DFT results

r2SCAN ΔSCF on r2SCAN+rVV10 geometries predicts that an O atom (in a molecule with no bond to the surface; bonded to H and C; accepting 2 H bonds from O, donating an H bond to O) of intact adsorbed iPrOH on α-cristobalite SiO2(101) surface with 4.9 single silanol groups per nm² (adsorption density 0.61 nm⁻²) (remark: its lab check passed, but had no case like this) has a core-level O 1s binding energy (from the vacuum level of the adsorbate-free surface, calibrated to one measured line) of 538.63 eV, a core-level O 1s binding-energy shift (relative to the substrate's own line) of 0.65 eV, an initial-state part of the O 1s shift (relative to the substrate's own line) of 0.52 eV and a final-state (screening) part of the O 1s shift (relative to the substrate's own line) of 0.13 eV. B2GP-PLYP-D3(BJ)//ωB97X-D3(BJ) predicts that the gas-phase electron-impact dissociative ionization TaOBr + e⁻ → Br⁺ + TaO + 2e⁻ (remark: not checked against measurements; a ground state's spin is unsure) has a thermochemical threshold energy at 0 K of 15.39 eV. rev-vdW-DF2 gives Sc(C2H5)Cp2 adsorbed on Al/Sc-terminated Al3Sc(111) (remark: some starts fell apart, so it may be short-lived) a Sc-H bond length within the adsorbate of 2.09 Å and a longest C-C bond length within the adsorbate of 1.53 Å. DD-r2SCAN gives a complex of F at the O position and H at an interstitial site (F_{O}–H_{i}) in monoclinic HfO2 (P2_1/c, no. 14) (global-minimum configuration found for each charge state) (remark: the pair may not be bound; not checked against measurements) a transition level above valence band (+2/0) of 4.22 eV, a pressure coefficient of the transition level's height above the valence band (+2/0) of 6 meV/GPa and a pressure coefficient of the transition level's depth below the conduction band (+2/0) of 2 meV/GPa. DD-PBE0 on HSE06 geometries gives Mg at the Ti position (Mg_{Ti}) in anatase (TiO2) (charge -1, spin 1/2, about C2v symmetry, nucleus: O with 2 Ti at 2.07 Å and 1 Mg at 2.18 Å, with the most spin) (remark: this charge is never the stable one) an isotropic ¹⁷O hyperfine coupling a of -41.8 MHz, an axial ¹⁷O hyperfine coupling b (A∥ = a + 2b) of -126 MHz, a quadrupole coupling eQVzz/h of ¹⁷O of -14.2 MHz and a net spin on the atom (in its Voronoi cell) of 0.859 electrons. DFT (r2SCAN) gives a periodically ordered alloy containing 1 Zn_Si per 16 Si lattice sites in Si (Fd-3m, no. 227) (cell formula Si15Zn, SG F-43m, charge 0, tensile axis [111], other σij = 0) a strain energy (at 15% tensile strain) of 170.4 meV/atom, a strain energy (at 17.5% tensile strain) of 227.2 meV/atom, a strain energy (at 20% tensile strain) of 285.8 meV/atom and a strain energy (at 22.5% tensile strain) of 343.5 meV/atom. RPBE//r2SCAN+rVV10 gives the reaction AlCl3(g) → AlCl2* + Cl* (dissociative adsorption; AlCl2 goes to the C atom and Cl to the Si atom) at an atom of a step's edge and the lower terrace's nearest (bare Si and bare C) on otherwise H-covered 4H-SiC(000-1) with bilayer steps (2.62 nm² cell) (remark: not checked against measurements) an adsorption energy before reaction (negative if bound) of -2.00 eV. a collision-limit estimate on r2SCAN-D4//PBE0-D3(BJ) predicts that the gas-phase reaction ReO3Cl → ReO3 + Cl (remark: not checked against measurements) has a log10 of an upper bound on the high-pressure rate constant in s⁻¹ (200 °C) of -29.4, a log10 of an upper bound on the high-pressure rate constant in s⁻¹ (300 °C) of -21.3 and a log10 of an upper bound on the high-pressure rate constant in s⁻¹ (400 °C) of -15.6. LDA on r2SCAN+rVV10 geometries predicts that Hf replacing a host Nb atom at the 180° domain wall lying in the (11-20) plane of ferroelectric LiNbO3 (R3c) (Y wall, defect charge -1, fractional position (0.5, 0.5, 0.5) in the non-polar parent's rhombohedral cell, areal density one defect per 82 Å²) (remark: not checked against measurements; uncorrected for its images' field, which can attract the wall) has a binding energy to the wall (positive if they attract) of 0.088 eV and a size of its energy difference between the two domains of 0.004 eV. PW6B95-D3(BJ)//ωB97X-D3(BJ) gives the gas-phase abstraction pathway from ScBr3 + H to ScBr2 + HBr (remark: the same calculation in ωB97M-V missed its lab check on activation energies; the saddle lies below the separated products) an activation enthalpy at 298 K (from separated reactants, doublet path) of 6.0 kJ/mol. r2SCAN+rVV10 predicts that polar orthorhombic (Pca21) Hf0.5Zr0.5O2 with N on 1.56% of the anion sites and F on 1.56% of the anion sites (zero external stress, random alloy modelled by one Hf16Zr16O62NF SQS) has an effective coordination number of Hf of 6.8, a mean bond length of Hf of 2.135 Å, an effective coordination number of Zr of 6.7, a mean bond length of Zr of 2.145 Å, an effective coordination number of O of 3.4 and a mean bond length of O of 2.138 Å. DFT (r2SCAN) predicts that cubic Al (Fm-3m, no. 225) (under uniaxial tension along [211], all other stress components relaxed) has a transverse strain (along [01-1], at 1% tensile strain) of -0.3 %, a transverse strain (along [01-1], at 2.5% tensile strain) of -0.7 %, a transverse strain (along [01-1], at 5% tensile strain) of -1.2 %, a transverse strain (along [01-1], at 7.5% tensile strain) of -1.6 %, a transverse strain (along [01-1], at 10% tensile strain) of -1.9 % and a transverse strain (along [01-1], at 12.5% tensile strain) of -2.1 %. LAK + Landauer transport gives the fcc Cu(111) / 6.8 F atoms per nm² / hcp Ru(0001) junction (listed from the bottom up, matched at 13:12 surface cells, strained by up to 1.4%, each crystal's close-packed rows turned from the last one's by 16°) (remark: the same calculation in r2SCAN missed its lab check on sharp joins of pure metals; an idealized interface; a lower structure may exist) a specific resistance of 1.72 fΩ m², a mean electron reflection probability (incident from the lower Cu) of 63.4 %, a mean electron reflection probability (incident from the upper Ru) of 76.6 % and a Landauer conductance per area of 0.4067 ×10¹⁵ S/m². LAK on r2SCAN geometries gives a Zn atom (bonded to 4 O; to 5 O without the defect; 3.79 Å from the defect) at an O vacancy holding one H (charge -1; as H on metal; the missing O was bonded to 2 In and 1 Zn; nearest metals Zn at 1.8 Å, In at 2.1 Å, In at 2.3 Å, In at 3.3 Å and In at 3.4 Å) in amorphous In-Ga-Zn oxide (In:Ga:Zn = 2:1:3) (remark: such values missed their lab check; a learned potential made the glass; metals trap two of the electrons, and in HSE06 such forms are almost never as stable as charge +1; includes a lasting rearrangement of the glass) a quadrupole coupling C_Q of ⁶⁷Zn of -24.7 MHz. rev-vdW-DF2 predicts that solid Ga(C8H14NO)(NMe2)2 (C8H14NO has SMILES CC([O-])=CC(C)=NC(C)C) (molecular crystal, space group P21/c, Z = 4 in the primitive cell) has a density of 1.355 g/cm³ and a lattice constant along the unique axis of 14.549 Å. DFT-PBEsol predicts that the band of the antisymmetric C-H stretch of CH3 bonded to N (the higher in wavenumber of 2 such; 2 modes per cell) at the reacting site after the step O-H* + SiMe2(NMe2)2 → O-SiMe2(NMe2)* + HNMe2 on α-Al2O3(0001) (hydroxylated, bridging OH: 15.3 nm⁻²) (cell area 1.4 nm²) (remark: the product may have lower forms) has a mean length of the stretching bonds of 1.103 Å. harmonic transition-state theory on rev-vdW-DF2 predicts that Ti(NH)I3* dissociation into TiI3* and NH* on the N/Ti-terminated TiN(100) surface (remark: this method missed its lab check on barriers) has a log10 of the forward rate constant in s⁻¹ (200 °C) of -14.4, a log10 of the forward rate constant in s⁻¹ (300 °C) of -9.5, a log10 of the forward rate constant in s⁻¹ (400 °C) of -6.1 and a log10 of the backward rate constant in s⁻¹ (300 °C, per site at unit coverages) of 7.2. DFT-PBEsol gives (Mg, Nb) co-doped SrTiO3 perovskite (1 Mg and 2 Nb on Ti sites per 8 f.u.) (zero-stress geometry in P1, lowest-energy atomic arrangement found, axes chosen so that apc ≤ bpc ≤ cpc) (remark: the same calculation in PBEsol on the r2SCAN+rVV10 structure missed its lab check; its symmetry isn't settled) an optical permittivity along a of 5.67, an optical permittivity along b of 5.65 and an optical permittivity along c of 5.58. DFT-PBEsol predicts that tetragonal Hf0.5Zr0.5O2 (P42/nmc) with cation sites 12.5% occupied by W and 6.25% vacant as charge compensation (zero external stress, random alloy modelled by one Zr14Hf12W4O64 SQS) (remark: not checked against measurements; the tetragonal cell is distorted, and is tetragonal only on average) has a calculated band gap (counting any defect levels) of 2.48 eV. binary-encounter-Bethe (BEB) theory on Hartree-Fock orbitals with an ωB97M-V threshold gives gaseous TiCl4(SMe2) (name: tetrachloro(dimethyl sulfide)titanium) (remark: not checked against measurements; Hartree-Fock's electronic state may differ from DFT's) an electron-impact ionization rate coefficient (Maxwellian electrons, kT = 2 eV) of 3.9e-16 m³/s, an electron-impact ionization rate coefficient (Maxwellian electrons, kT = 3 eV) of 3.8e-15 m³/s, an electron-impact ionization rate coefficient (Maxwellian electrons, kT = 5 eV) of 2.8e-14 m³/s and an electron-impact ionization rate coefficient (Maxwellian electrons, kT = 10 eV) of 1.6e-13 m³/s. DFT (r2SCAN) predicts that Nb at the Si position (Nb_{Si}) in beta-Si3N4 (remark: this charge state isn't settled) has a distance from the Nb atom to its nearest neighbour, N (charge -2) of 2.02 Å, a displacement of the Nb atom from the lattice site (charge -2) of 0.43 Å, a distance from the Nb atom to its nearest neighbour, N (charge -4) of 1.81 Å and a displacement of the Nb atom from the lattice site (charge -4) of 0.79 Å. rev-vdW-DF2 gives Rh(Me-amd)(CO) adsorbed on Al/Rh-terminated RhAl(110) (Me-amd: N,N'-dimethylacetamidinate) (remark: this method missed its lab check) a formation energy (against Rh(s), CH4(g), NH3(g), H2O(g) and H2(g)) of 4.53 eV. PBEsol + Landauer transport predicts that Cl at the Σ11 (332)[1-10] symmetric tilt grain boundary in fcc Cu (substituting for Cu, 3.34 solute atoms per nm²) (remark: the same calculation in r2SCAN missed its lab check on pure metals' clean boundaries; the solute changed the boundary's structure; may not be converged) has a specific resistance added to the clean boundary's of 0.312 fΩ m², a specific resistance of 0.494 fΩ m², a mean electron reflection probability of 35.7 % and a Landauer conductance per area of 0.7222 ×10¹⁵ S/m². B2GP-PLYP-D3(BJ)//ωB97X-D3(BJ) predicts that the gas-phase dissociation BCl(OMe) → BCl + OCH3 (remark: not checked against measurements) has a bond dissociation energy at 0 K of 4.25 eV. transition-state theory on rev-vdW-DF2//r2SCAN+rVV10 (no better than guessing on published processes) gives the initial uptake of trichloro(cyclopentadienyl)hafnium after the inhibitor bis(dimethylamino)dimethylsilane (100 Pa; a full layer wherever it stays) on bare tungsten(110) versus amorphous SiO2, OH coverage 4.1 nm⁻² (gas-phase precursor at a pressure of 10 Pa) (remark: this method missed its lab check on sticking probabilities; first steps on ideal surfaces, not a film's selectivity; one patch of a glass that a learned potential made; the limits are for a further step that takes 1 s or no time; the slab has a lower form; this approach missed its lab check on selectivity; uptake on SiO2 may be too high; uptake on W(110) may be too high) a lower limit of log10 of the uptake rate on W(110) over that on SiO2 (150 °C) of -6.1, a lower limit of log10 of the uptake rate on W(110) over that on SiO2 (250 °C) of -4.8, a upper limit of log10 of the uptake rate on W(110) over that on SiO2 (150 °C) of -4.8 and a upper limit of log10 of the uptake rate on W(110) over that on SiO2 (250 °C) of -3.7. rev-vdW-DF2 gives Ir(MeCp) adsorbed on Ir(111) a net Bader charge on the adsorbate of 0.30 e, a work function change on adsorption (one adsorbate per 1.03 nm²) of -1.41 eV and a highest harmonic wavenumber of the adsorbate of 3157 cm-1. PBE0-D3(BJ) predicts that the gas-phase reaction PH2(nPr) → PH3 + propene has a magnitude of the transition state's imaginary frequency of 1351 cm-1, a C-H distance in the transition state (breaking bond) of 1.394 Å, a P-C distance in the transition state (breaking bond) of 2.466 Å and a P-H distance in the transition state (forming bond) of 1.679 Å. ωB97M-V//ωB97X-D3(BJ) gives the gas-phase dissociation S2Cl2⁺ → SCl⁺ + SCl (parent molecule: disulfur dichloride) (remark: not checked against measurements) a dissociation energy at 0 K of 2.86 eV. HSE06 on r2SCAN geometries predicts that a Ga atom (bonded to 5 O; 2.67 Å from the defect) at interstitial H (charge -1; as H on metal; nearest metals In at 2.1 Å, In at 2.1 Å, Zn at 2.7 Å, Ga at 2.7 Å and In at 2.7 Å) in non-crystalline InGaZnO4 (remark: such values missed their lab check; a learned potential made the glass; usually not the lowest form at this charge) has a quadrupole coupling C_Q of ⁷¹Ga of 21.9 MHz. RPBE at r2SCAN's lattice predicts that a complex of H at an interstitial site and interstitial N (H_{i}–N_{i}) in wurtzite GaN (charge 0, C1 symmetry, local vibrational mode: the 3rd highest of 8, a bend or wag of H across its bond to N) has a harmonic wavenumber of 1103 cm-1. binary-encounter-Bethe (BEB) theory on Hartree-Fock orbitals with an ωB97M-V threshold gives gaseous Fe(NO) (name: nitrosyliron) (remark: not checked against measurements; its ionization threshold is unsure; Hartree-Fock's electronic state may differ from DFT's; a ground state's spin is unsure; spin-contaminated) a peak total electron-impact ionization cross section of 6.40 Å² and an electron energy at the peak of the ionization cross section of 82 eV. r2SCAN molecular dynamics gives one impact of a neutral 5 eV Ar atom on (0001) facet of a graphite crystal (projectile launched 45° from the normal, aimed to miss one top-layer carbon atom by 2.00 Å and another by 1.01 Å, 0 K substrate) (remark: not checked against measurements; one trajectory, not a mean) a number of the slab's bonds left broken of 0.00.